First-principles data

- a parallel bilayer of GaS sliding from AbbA BccB to AbbA CaaC stacking, under a vertical pressure of 8 GPa, sites lettered from the bottom, anions in capitals: optB86b-vdW (remark: the same calculation in r2SCAN+rVV10 missed its lab check) width of a shear domain wall (Frenkel-Kontorova model) 1.84 nm
- P-stacked bilayer of GaSe-type InS on the sliding path AbbA/BccB → AbbA/CaaC, stacking sequence read from the bottom up, capital letters denote anions: optB86b-vdW (remark: the same calculation in r2SCAN+rVV10 missed its lab check) width of a shear domain wall (Frenkel-Kontorova model) 3.29 nm
- bilayer of GaSe-type GaInTe2 (Te-Ga-In-Te from the bottom) on GaSe-type GaInTe2 (Te-In-Ga-Te from the bottom) sliding from AbbA BccB to AbbA CaaC stacking, stacking sequence read from the bottom up, capital letters denote anions: DFT-LDA (remark: the same calculation in r2SCAN+rVV10 missed its lab check) width of a shear domain wall (Frenkel-Kontorova model) 3.15 nm